Calculated properties

| compound | case | functional | remark | quadrupole coupling C_Q of ⁷¹Ga [MHz] |
|---|---|---|---|---|
| amorphous InGaZnO4 of low density (4.75 g/cm³) | Ga atom (bonded to 5 O at 1.87 to 2.04 Å), defect-free, quenched sample 1 | HSE06 on r2SCAN geometries | such values missed their lab check; a learned potential made the glass | 6.6 |